Q: What does DD-PBE0 on HSE06 geometries give for Fe incorporated on the Hf sublattice in m-HfO₂ (charge -2, spin 2, about C1 symmetry, nucleus: Hf with 7 O at 1.96 to 2.29 Å, 3.85 Å from the atom with the most spin) (remark: hardly checked against measurements for such a metal; the isotropic part lacks core polarization)?
A: The A_iso(¹⁷⁷Hf) is 2.76 MHz and the axial hyperfine constant b of hafnium-177 with A∥ = a + 2b is 0.15 MHz.